Within r²SCAN, Pd2 Rh1 (space group P-3m1) (remark: the magnetic order is undecided) is found to have a maximum atomic magnetic moment μ_max of 0.30 Bohr magnetons, a μ0M of 0.18 T, an absolute value of the spin polarization at EF of 6 % and a ferromagnetic stabilization energy relative to the lowest competing magnetic order of 0.0 meV per magnetic atom.
Within r²SCAN, Mo4 Si1 (space group P2₁3) is found to have a volume per atom of 15.1 Å³/atom.
Within r²SCAN, Al1 Nb3 O6 (space group P1) is found to have a volume per atom of 12.1 Å³/atom.
Within HSE, Ba1 I4 Pt1 (space group I4/mcm) is found to have a calculated min. direct gap of 2.02 eV and a calculated band-gap energy (incl. SOC) of 1.73 eV.
Br3 Co1 Cs1 (space group P6₃/mmc) was studied in r²SCAN+rVV10 (remark: the magnetic order is undecided), where its maximum atomic magnetic moment μ_max equals 2.58 Bohr magnetons and its μ0M equals 0.23 T.
Within r²SCAN+U+rVV10, F8 Mo1 V1 (space group P2₁/c) is found to have a volume per atom of 12.7 Å³/atom.
O3 Tc1 (space group P6/mmm) was studied in r²SCAN, where its E_f equals -1.41 eV per atom.
Within r²SCAN+rVV10, the In2 Se5 Tl4(110) surface (space group P4₁32) is found to have a surface energy per unit area of 0.15 J/m^2.
the Si2 Sr1(010) surface (space group Pnma) was studied in r²SCAN, where its surface energy per unit area equals 0.59 J/m^2.
Ge1 Ni1 O5 Pt1 (space group P-1) was studied in r²SCAN+U, where its E_f equals -1.25 eV per atom.
Within PBEsol+DMFT at 600 K with a fixed double counting, paramagnetic, Co2 Lu1 Mg1 (space group Pmma) (double counting: fixed, bands: pbesol, kelvin: 600) is found to have a paramagnetic DMFT band gap of 0.0 eV, a correlation-induced mass enhancement calculated with DMFT of 2.13, a Sommerfeld coefficient γ per formula unit from DMFT of 56.8 mJ/(mol K²), a largest screened local moment along one axis from paramagnetic DMFT of 0.78 Bohr magnetons and a maximum instantaneous local moment along a single axis (DMFT) of 1.57 Bohr magnetons.
Within r²SCAN+rVV10, La1 P3 Y2 (space group P-3m1) is found to have a crystallographic density Dx of 4.66 g/cm^3, an energy above the lowest-energy combination of other phases of 22 meV/atom, an E_coh of 5.77 eV per atom and a density of states at the Fermi level of 0.07 per eV per atom.
Within r²SCAN+U, Cu2 Ga1 La3 O9 (space group P-3c1) is found to have a volume per atom of 11.7 Å³/atom.
Within r²SCAN, Nb2Be17 (space group I4/mcm) is found to have a volume per atom of 9.6 Å³/atom.
the Ni1 O6 Ru1 Sb1(010) surface (space group Cmmm) was studied in r²SCAN+U, where its surface energy per unit area equals 1.07 J/m^2.
Within the RPA on formation and cohesion (on r²SCAN's orbitals), P1 V1 (space group I4₁md) is found to have a formation energy E_f at the RPA level of -0.85 eV per atom. In experiments on P1 V1 (P63/mmc), the formation enthalpy is -1.322 eV/atom (298 K, relative to red phosphorus).